TiCo in Pnma / DFT (PBEsol) / N(E) within ~0.2 eV of EF: 0.837 states/eV per atom
Sc3Au2Zn2In2 in Cm / vdW-DF3-opt2 / volume per atom: 19.0 Å3/atom
CaSn2Te3 in P-3m1 / BEEF-vdW / formation energy per atom: -0.73 eV per atom
HfAg in P4/nmm / r2SCAN meta-GGA / volume per atom: 19.2 Å3/atom